First-principles data

[transition-state theory on r2SCAN+rVV10 (no better than guessing on published processes)] uncovered TiN(100) compared with amorphous SiO2 having an OH density of 4.1 nm⁻², initial uptake of bis(ethylbenzene)molybdenum with no inhibitor, precursor at 10 Pa (remark: this method missed its lab check on sticking probabilities; first steps on ideal surfaces, not a film's selectivity; one patch of a glass that a learned potential made; the limits are for a further step that takes 1 s or no time; the slab has a lower form; this approach missed its lab check on selectivity; uptake on SiO2 is rough; uptake on TiN(100) may be too high): lower limit of log10 of the uptake rate on TiN(100) over that on SiO2 (150 °C) = 1.9, lower limit of log10 of the uptake rate on TiN(100) over that on SiO2 (250 °C) = 1.5, lower limit of log10 of the uptake rate on TiN(100) over that on SiO2 (350 °C) = 1.3, upper limit of log10 of the uptake rate on TiN(100) over that on SiO2 (150 °C) = 7.4, upper limit of log10 of the uptake rate on TiN(100) over that on SiO2 (250 °C) = 5.4, upper limit of log10 of the uptake rate on TiN(100) over that on SiO2 (350 °C) = 6.7